Calculated properties

## CsAuTe2Se [C2/c]
HSE06 hybrid DFT results
remark: doubtful: it includes the strain energy of another functional's geometry
energy of mixing ΔE_mix (reference states: CsAuSe3 and CsAuTe3, both in space group C2/c): 11.99 meV per atom